Calculated properties

Q: What does r2SCAN meta-GGA give for CoMnTi2 (No. 123)?
A: The states at the Fermi level per eV per atom of its element (Ti 3d) is 0.29, the states at the Fermi level per eV per atom of its element (Mn 3d) is 0.47 and the states at the Fermi level per eV per atom of its element (Co 3d) is 0.26.

Task: estimate the r²SCAN+U+rVV10 result for vacancy-ordered double perovskite CrCs2I6.
Answer: states at the Fermi level per eV per atom of its element (Cr 3d) 0.032 and states at the Fermi level per eV per atom of its element (I 5p) 1.28